Computed values

compound  symmetry  theory  magnetic moment [μB/atom]
YIrZn  P-62m  r2SCAN meta-GGA  0.0
Sr₃Cd₂Sb₂F₄  I4/mmm  r²SCAN+rVV10  0.0
TiNi₅Al₂  Cmmm  r2SCAN meta-GGA  0.0
Ti₃N₂  Immm  r²SCAN+rVV10  0.0